Simulation summary

[DFT (r2SCAN)] hexagonal GaMn3: bulk modulus = 86 GPa